DFT results

| Compound | Space group | Method | Calculated band gap E_g [eV] |
|---|---|---|---|
| K2HgSnS4 | I-42m | HSEsol | 3.0 |
| LaCmO3 | P3m1, no. 156 | r2SCAN | 3.6 |
| CoGa5Gd | P4/mmm, no. 123 | r2SCAN | 0.0 |
| FeO6RuSr2 | P21/c, no. 14 | r2SCAN+U | 1.1 |
| H4MgO6Te | P1, no. 1 | r2SCAN+rVV10 | 3.6 |
| Cl6CuK2Sb | Fm-3m, no. 225 | r2SCAN+rVV10 | 0.8 |
| CClN2Sc | Cmmm, no. 65 | HSE06 | 3.5 |
| double perovskite MgO6OsSr2 | - | HSE06 | 0.1 |